DFT results

crystal; space group; system; functional; remark; result
V3Cr; P4/mmm; -; optPBE-vdW; -; mean atomic volume 12.9 Å3/atom
ordered Hf0.25Ti0.75O2; Cm; -; DFT-r2SCAN; -; "unit-cell parameter a 10.54 Å; unit-cell parameter b 3.845 Å; c lattice constant 7.656 Å"
Zr3Se4; C2/m; -; DFT-HSE06; -; calculated energy band gap 0.00 eV
KIrF6; R-3m; (11-20) surface, 15.2 Å film; DFT-HSE06; -; VBM depth below vacuum 8.51 eV
Hf2ZrNbN3 (11-20); R3m; d_slab = 7.9 Å; DFT (LDA); -; average DOS within approximately ±0.2 eV of the Fermi level 0.565 states/eV per atom
Ga6AlP3As4; Imm2; neutral Al antisite on the P site (site 3 of 3), calculated in a cell of 28 atoms; WC; doubtful; "net magnetic moment of the simulation cell (spin only) 0.284 Bohr magnetons; maximum local spin moment 0.032 Bohr magnetons"
MnFeS3; P2_1/m; -; MACE-MPA-0 (machine-learned potential); -; heat of formation -0.49 eV atom⁻¹
tetragonal MoGe2; -; Mn-for-Mo substitution, substituted fraction x = 1/9; DFT-HSE06; -; energy of substitution 1.76 eV